Computed values

With RPBE, we obtain for Pt5AgSi (space group P4/mmm) (remark: not checked against measurements) an AFS (sum of spin-up and spin-down) of 35.6 Å⁻², an average carrier speed at the Fermi level of 5.55 ×10⁵ m/s and an electronic density of states at the Fermi energy, N(EF) of 0.816 states/(eV atom).